First-principles data

| compound | symmetry | case | method | surface energy [J/m²] |
|---|---|---|---|---|
| Sc3WN | Pm-3m | (210) surface | r²SCAN | 1.27 |